Calculated properties

## non-crystalline Ga-Zn oxide of metal composition Ga:Zn = 5:1, Ga atom (neighbours O at 1.84, 1.84 and 1.87 Å; nearest metal Ga at 2.69 Å; 3.18 Å from the defect) with the most spin in its sphere at an O vacancy holding one H (charge 0; as H on metal; the missing O was bonded to 3 Ga; nearest metals Ga at 1.5 Å, Ga at 2.9 Å, Ga at 3.1 Å, Ga at 3.2 Å and Ga at 3.3 Å)
r2SCAN results
remark: not checked against measurements; a learned potential made the glass; this method's Ga and In couplings were 30 to 70% too small in two measured radicals; the isotropic part lacks core polarization; this form is never the stable one in HSE06
isotropic average Tr(A)/3 of the ⁶⁹Ga hyperfine tensor: 1629 MHz
⁶⁹Ga principal hyperfine coupling (smallest in magnitude): 1558 MHz
⁶⁹Ga hyperfine principal value (intermediate in magnitude): 1564 MHz
⁶⁹Ga hyperfine coupling A_zz (largest-magnitude principal value): 1765 MHz

## amorphous In-Ga-Zn oxide (In:Ga:Zn = 1:3:6), Ga atom (neighbours O at 1.80, 1.82, 1.85 and 1.90 Å; nearest metal Zn at 3.13 Å; 6.89 Å from the defect) at an O vacancy holding one H (charge 0; as H on metal; the missing O was bonded to 4 Zn; nearest metals Zn at 1.8 Å, Zn at 2.2 Å, Zn at 2.8 Å, Zn at 2.9 Å and In at 3.4 Å)
HSE06 on r²SCAN geometries results
remark: not checked against measurements; a learned potential made the glass; it may ionize in a larger cell; this method's Ga and In couplings were 30 to 70% too small in two measured radicals; the isotropic part lacks core polarization; this form is never the stable one in HSE06
isotropic average Tr(A)/3 of the ⁶⁹Ga hyperfine tensor: 126 MHz
⁶⁹Ga principal hyperfine coupling (smallest in magnitude): 121 MHz
⁶⁹Ga hyperfine principal value (intermediate in magnitude): 121 MHz
⁶⁹Ga hyperfine coupling A_zz (largest-magnitude principal value): 136 MHz

## amorphous InGaZnO4 generated with a cooling rate of 270 K/ps, metal with the most spin at an O vacancy holding one H (charge 0; with one electron trapped on metals)
HSE06 on r²SCAN geometries results
remark: not checked against measurements; a learned potential made the glass; this method's Ga and In couplings were 30 to 70% too small in two measured radicals; the isotropic part lacks core polarization; such forms are almost never the stable ones; most sites may ionize in a larger cell
average isotropic hyperfine coupling of gallium-69 over 5 sites where that is Ga: 1959 MHz
lowest ⁶⁹Ga Fermi-contact hyperfine coupling across 5 sites where that is Ga: 1123 MHz
isotropic ⁶⁹Ga hyperfine coupling, highest of 5 sites where that is Ga: 4215 MHz
1σ of the ⁶⁹Ga Fermi-contact hyperfine coupling across 5 sites where that is Ga: 1277 MHz

## amorphous Ga-Zn oxide (Ga:Zn = 1:1), Ga atom (neighbours O at 1.82, 1.93 and 1.95 Å; nearest metal Ga at 2.87 Å; 1.9 Å from the defect) with the most spin in its sphere at an O vacancy holding one H (charge 0; as H on metal; the missing O was bonded to 1 Ga and 3 Zn; nearest metals Zn at 1.8 Å, Zn at 1.9 Å, Ga at 1.9 Å, Ga at 2.9 Å and Zn at 3.0 Å)
LAK on r²SCAN geometries results
remark: not checked against measurements; a learned potential made the glass; it may ionize in a larger cell; the isotropic part lacks core polarization; this form is never the stable one in HSE06
isotropic average Tr(A)/3 of the ⁶⁹Ga hyperfine tensor: 3970 MHz
⁶⁹Ga principal hyperfine coupling (smallest in magnitude): 3894 MHz
⁶⁹Ga hyperfine principal value (intermediate in magnitude): 3895 MHz
⁶⁹Ga hyperfine coupling A_zz (largest-magnitude principal value): 4121 MHz

## amorphous indium gallium zinc oxide with an atomic ratio of In:Ga:Zn = 3:1:2, Ga atom (neighbours O at 1.85, 1.86, 1.87 and 1.87 Å; nearest metal In at 3.03 Å; 4.89 Å from the defect) at an O vacancy holding one H (charge 0; as H on metal; the missing O was bonded to 2 In and 1 Ga; nearest metals Ga at 1.8 Å, In at 2.4 Å, In at 2.5 Å, Ga at 3.1 Å and Zn at 3.2 Å)
r2SCAN results
remark: not checked against measurements; a learned potential made the glass; it may ionize in a larger cell; this method's Ga and In couplings were 30 to 70% too small in two measured radicals; the isotropic part lacks core polarization; this form is never the stable one in HSE06
isotropic average Tr(A)/3 of the ⁶⁹Ga hyperfine tensor: 113 MHz
⁶⁹Ga principal hyperfine coupling (smallest in magnitude): 109 MHz
⁶⁹Ga hyperfine principal value (intermediate in magnitude): 110 MHz
⁶⁹Ga hyperfine coupling A_zz (largest-magnitude principal value): 120 MHz

## Ga2O3 in the amorphous phase, Ga atom (neighbours O at 1.86, 1.88, 1.99 and 2.02 Å; nearest metal Ga at 2.67 Å; 5.07 Å from the defect) with the most spin in its sphere at an O vacancy (charge +1; the missing O was bonded to 3 Ga; nearest metals Ga at 1.9 Å, Ga at 2.2 Å, Ga at 3.1 Å, Ga at 3.1 Å and Ga at 3.2 Å)
r2SCAN results
remark: not checked against measurements; a learned potential made the glass; this method's Ga and In couplings were 30 to 70% too small in two measured radicals; the isotropic part lacks core polarization; this form is never the stable one in HSE06
isotropic average Tr(A)/3 of the ⁶⁹Ga hyperfine tensor: 987 MHz
⁶⁹Ga principal hyperfine coupling (smallest in magnitude): 940 MHz
⁶⁹Ga hyperfine principal value (intermediate in magnitude): 943 MHz
⁶⁹Ga hyperfine coupling A_zz (largest-magnitude principal value): 1079 MHz

## amorphous Ga-Zn oxide (Ga:Zn = 1:2), Ga atom (neighbours O at 1.83, 1.84, 1.89 and 1.91 Å; nearest metal Zn at 3.09 Å; 4.34 Å from the defect) at an O vacancy with one H 2.1 Å away (charge 0; as H on metal; the missing O was bonded to 1 Ga and 3 Zn; the metals nearest to the vacant site are Ga at 1.7 Å, Zn at 2.1 Å, Zn at 2.4 Å, Zn at 2.4 Å and Zn at 3.3 Å)
HSE06 on r²SCAN geometries results
remark: not checked against measurements; a learned potential made the glass; it may ionize in a larger cell; this method's Ga and In couplings were 30 to 70% too small in two measured radicals; the isotropic part lacks core polarization; this form is never the stable one in HSE06
isotropic average Tr(A)/3 of the ⁶⁹Ga hyperfine tensor: 117 MHz
⁶⁹Ga principal hyperfine coupling (smallest in magnitude): 113 MHz
⁶⁹Ga hyperfine principal value (intermediate in magnitude): 113 MHz
⁶⁹Ga hyperfine coupling A_zz (largest-magnitude principal value): 123 MHz